First-principles data

When SrThBr6 [R-3] is calculated with SCAN, the calculated electronic band gap is 4.4 eV. When AuGe2MgSr [I-4m2, #119] is calculated with PBEsol, the calculated electronic band gap is 0.0 eV. We ran B1WC on NaS [P-1] and found that its calculated electronic band gap is 2.8 eV. In experiments on unstrained BP (adamantine, F-43m), the band gap is 2.0 eV (300 K). When wurtzite BP (+1.6% uniaxial strain parallel to [11-20]) is calculated with CAM-B3LYP, the calculated electronic band gap is 4.7 eV. We ran HSE06 on ordered Sc3Al0.5Ga0.5Si2 [C2/m, #12] (-0.8% equibiaxial strain in (001)) and found that its calculated electronic band gap is 0.0 eV. When NbOsSb [F-43m] is calculated with PBEsol+DMFT, the calculated electronic band gap is 0.3 eV. Measurements on unstrained P2SiZn (chalcopyrite, I-42d) find a band gap of 2.07 eV. When chalcopyrite P2SiZn (-2% uniaxial strain parallel to [110]) is calculated with HSE12s, the calculated electronic band gap is 2.0 eV. When N2SiZn [R-3m, #166] is calculated with mBJ, the calculated electronic band gap is 3.6 eV. We ran v2-sregTM on Sc3Zn2Ga [P-3m1] (+1.6% biaxial strain in the (0001) plane, other dimensions held) and found that its calculated electronic band gap is 0.0 eV. We ran optB88-vdW on InRbS4Y2 [P-6m2, #187] (-1% equibiaxial strain in (11-20)) and found that its calculated electronic band gap is 1.7 eV. When Bi2MgRb2Sr [P-4m2, #115] is calculated with AM05, the calculated electronic band gap is 0.5 eV. When AlBrCs2F5Na [I4mm, #107] is calculated with PBEsol, the calculated electronic band gap is 4.3 eV. In the lab, Al2O3 (C2/m) shows a band gap of 7.4 eV (θ). When theta-Al2O3 is calculated with r2SCANh, the calculated electronic band gap is 6.5 eV. We ran DD-PBE0 on AlIn2LuSSe5 [P1, #1] and found that its calculated electronic band gap is 1.5 eV. We ran rSCAN on BeC2 [P4_2/mnm, #136] and found that its calculated electronic band gap is 1.9 eV. As measured, unstrained HgS (α (cinnabar, hexagonal), P3121) has a band gap of 2.0 eV. When cinnabar (HgS) (-0.75% uniaxial strain parallel to [0001]) is calculated with r2SCAN+D3(BJ), the calculated electronic band gap is 1.7 eV.